Simulation summary

With HISS, we obtain for a Si dangling bond (backed by three Si, a centre of the Pb family) with Sb in place of the Si near the interface of SiO2/Si(001) (model 3) (at a depth of 0.9 Å in the Si from interface 1) (remark: one site in one model; not checked against measurements) a passivation reaction energy (negative if exothermic) exchanging atoms with rhombohedral Sb and Si (Fermi level at mid-gap of Si) of -1.00 eV. With HSE06, we obtain for a substitutional manganese impurity at the titanium site (MnTi) in antiferrodistortive strontium titanate (charge -2, spin 5/2, about Ci symmetry, nucleus: Mn with 6 O at 2.08 to 2.09 Å, part of the defect and with the most spin) (remark: transition-metal guests' couplings missed their lab check; some of the distortion may be the host's own; the orbital term is left out, and may be large) a principal ⁵⁵Mn hyperfine value (smallest in size) of -156 MHz, a principal ⁵⁵Mn hyperfine value (middle in size) of -157 MHz, a principal ⁵⁵Mn hyperfine value (largest in size) of -157 MHz and a core-polarization part of the isotropic ⁵⁵Mn hyperfine coupling of -232 MHz. Calculations on the reaction Al(CH3CH(CH2)CH3)3* → Al(CH3CH(CH2)CH3)2* + CH3CH(CH2)CH3* on Al-terminated RuAl(100) precovered with 1.9 tmm per nm² (1.61 nm² cell, tmm: trimethylenemethane) with r2SCAN+rVV10//rev-vdW-DF2 (remark: the same calculation in rev-vdW-DF2 missed its lab check on clean surfaces' barriers) yield an activation barrier from the adsorbed reactant of 0.94 eV. With PBEsol on HSE06 geometries, we obtain for a pair made of a native nitrogen interstitial and a native nitrogen interstitial (N(i)–N(i)) in w-aluminum nitride (charge +1, spin 1/2, about C1 symmetry, nucleus: Al with 4 N at 1.85 to 1.88 Å, 2.91 Å from the atom with the most spin) (remark: the isotropic part lacks core polarization) an isotropic ²⁷Al hyperfine coupling a of 21.2 MHz and an axial ²⁷Al hyperfine coupling b (A∥ = a + 2b) of 2.27 MHz. Calculations on a pair made of a substitutional silicon impurity at the aluminum site and a substitutional oxygen impurity at the arsenic site (SiAl–OAs) in B3 aluminum arsenide (charge 0, C3v symmetry, atom: the defect's Si, with 3 As as neighbours) with r²SCAN yield an on-site force constant (stiffest axis, with all other atoms held) of 7.85 eV/Å², an on-site force constant (middle axis, with all other atoms held) of 7.83 eV/Å² and an on-site force constant (softest axis, with all other atoms held) of 7.52 eV/Å². Calculations on the ligand transfer F* + Sn(acac)2 → acac* + SnF(acac), which hands acac to the added Zn atom (originally bonded to 5 F) on ZnF2(110) with a single ZnF2 unit added (1.65 nm² surface cell) with rev-vdW-DF2//r2SCAN+rVV10 (remark: r2SCAN+rVV10 missed its lab check on barriers; a higher saddle may lie on the way; a lower path may exist; the saddle covers only a later part of the step; the saddle covers only part of the step) yield a reverse barrier (from an intermediate) of 0.45 eV. Calculations on palladium at an interstitial site (Pd(i)) in stibnite antimony trisulfide (Pnma) with HSE06 yield a distance from the Pd atom to its nearest neighbour, S (charge +4) of 2.42 Å, a distance from the Pd atom to its nearest neighbour, S (charge +2) of 2.37 Å, a distance from the Pd atom to its nearest neighbour, S (charge 0) of 2.22 Å and a distance from the Pd atom to its nearest neighbour, S (charge -2) of 2.44 Å. Calculations on the aqueous conversion of [Cd(C4H5O6)(H2O)6]⁺ (capped trigonal prismatic, singlet, ligand bound by 1 carboxyl O, protonated at alcohol O ×2 and carboxyl O) to [Cd(C4H5O6)(H2O)4]⁺ (octahedral, singlet, ligand bound by 2 carboxyl O, protonated at alcohol O ×2 and carboxyl O) (balanced by liquid water; ligand, in any protonation state: L-tartrate) with ωB97M-V/SMD//B3LYP-D4 with no outer waters (remark: not checked against measurements) yield a standard Gibbs energy change at 25 °C of -14.5 kJ/mol.